First-principles data

Within r2SCAN+rVV10, BiPtO4 [P2] is found to have an energy of formation of -0.93 eV/atom.
Within r²SCAN, CaYCo2C2 [P-4m2] is found to have a largest atomic moment of 1.50 μB, a magnetisation of 0.00 T, a size of the spin polarisation at Fermi level of 0.00 % and a lead of parallel spins over the best other order of -66 meV per magnetic atom.